First-principles data

## H5Li4Ru (I4/m)
r2SCAN meta-GGA results
remark: the crystal is unstable
energy to give off H2: 1.28 eV per molecule

## Cs3H7Mg2 (P2_1/m)
r2SCAN meta-GGA results
remark: the crystal is unstable
energy to give off H2: 0.91 eV per molecule

## B2H8Na3 (R-3m)
r2SCAN meta-GGA results
remark: the crystal is unstable
energy to give off H2: 0.66 eV per molecule

## FeH6Sr2 (Fm-3m)
r2SCAN meta-GGA results
energy to give off H2: 1.26 eV per molecule
mass that the first step gives off as H2: 0.85 %

## HNi (Fm-3m)
r2SCAN meta-GGA results
energy to give off H2: 0.04 eV per molecule
mass that the first step gives off as H2: 1.69 %

## H6K2LiRu (P-3m1)
r2SCAN meta-GGA results
remark: the crystal is unstable
energy to give off H2: 0.38 eV per molecule

## GaH5Na2 (I4_1/amd)
r2SCAN+rVV10 results
remark: the crystal is unstable
energy to give off H2: -0.16 eV per molecule

## CaH3Li (R-3c)
r2SCAN meta-GGA results
remark: the crystal is unstable
energy to give off H2: 1.63 eV per molecule

## BaFe2H6 (P6/mmm)
r2SCAN meta-GGA results
remark: the crystal is unstable
energy to give off H2: -0.06 eV per molecule

## K2Mg3H8 (Cmmm)
r2SCAN meta-GGA results
remark: the crystal is unstable
energy to give off H2: 0.48 eV per molecule

## AlH5Rb2 (Pnma)
r2SCAN meta-GGA results
remark: the crystal is unstable
energy to give off H2: 0.94 eV per molecule

## Be2H6Mg (C2/c)
r2SCAN+rVV10 results
remark: the crystal is unstable
energy to give off H2: 0.21 eV per molecule

## H9Ir2Rb3 (P6_3/mmc)
r2SCAN meta-GGA results
energy to give off H2: 0.71 eV per molecule
mass that the first step gives off as H2: 0.47 %